- tantalum niobium boride Ta2NbB2 in Cmmm, (010) surface plane: DFT (r2SCAN) surface energy γ 3.45 J m⁻²
- (B3P4H16)(BF4) in P1, (110) surface plane: r2SCAN+rVV10 surface energy γ 0.12 J m⁻²
- TmGeO(10-10) in R-3m: DFT (r2SCAN) surface energy γ 1.27 J m⁻²
- barium mercury fluoride Ba2HgF6 in P-3m1, (11-21) surface plane: DFT (r2SCAN) (remark: perhaps lowered by a distortion) surface energy γ 0.37 J m⁻²
- silver scandium selenide AgScSe2 in R3m, (10-14) surface plane: DFT (r2SCAN) (remark: may be polar) surface energy γ 0.47 J m⁻²
- ScCrTeO6(10-13) in P-31c: r2SCAN+U (remark: may be polar) surface energy γ 1.27 J m⁻²
- Sb2TeSe2(110) in Pnma: r2SCAN+rVV10 surface energy γ 0.29 J m⁻²
- chalcopyrite CdSnAs2 in I-42d, (211) surface: r2SCAN+rVV10 surface energy γ 0.72 J m⁻²
- calcium zinc nitride CaZn2N2 in P-3m1, (01-11) surface plane: DFT (r2SCAN) surface energy γ 0.94 J m⁻²
- Sc3Zn3O in Fd-3m, (111) surface: DFT (r2SCAN) surface energy γ 1.54 J m⁻²
- Mg-In-Ga compound Mg5In2Ga in I4/mcm, (101) surface plane: DFT (r2SCAN) surface energy γ 0.60 J m⁻²
- Sc4As3Te(0001) in R-3m: DFT (PBEsol) surface energy γ 1.11 J m⁻²
- MnFeCo2 in Fm-3m, (210) surface: DFT (r2SCAN) surface energy γ 2.66 J m⁻²
- CdZnSbAs(001) in Pca21: DFT (r2SCAN) surface energy γ 0.43 J m⁻²
- TaNiB2 in Pnma, (013) surface, no spin: DFT (PBEsol) surface energy γ 3.21 J m⁻²
- TaNi2B2 in I4/mmm, (114) surface, no spin: DFT (PBEsol) surface energy γ 3.25 J m⁻²
- Cu-Zn-Al compound Cu6ZnAl in Fm-3m, (111) surface plane: DFT (r2SCAN) surface energy γ 1.44 J m⁻²
- Cs4Hg3ZnGa4Te12(001) in C2/c: DFT (r2SCAN) surface energy γ 0.15 J m⁻²
- Fe-Co-Ir compound Fe3Co2Ir3 in R-3m, (01-12) surface plane: DFT (r2SCAN) surface energy γ 2.60 J m⁻²
- vanadium boride V3B8 in C2/m, (001) surface plane: DFT (r2SCAN) surface energy γ 2.61 J m⁻²
- Nb-Ni compound Nb2Ni in I4/mcm, (100) surface plane, non-spin-polarized: DFT (r2SCAN) surface energy γ 2.66 J m⁻²
- DySBr in Pmmn, (001) surface: r2SCAN+rVV10 surface energy γ 0.11 J m⁻²
- ruarsite (RuAsS) in P21/c, (001) surface plane: DFT (r2SCAN) surface energy γ 1.25 J m⁻²
- Li7Cu3AlGe4 in P-43m, (111) surface: r2SCAN+rVV10 surface energy γ 1.05 J m⁻²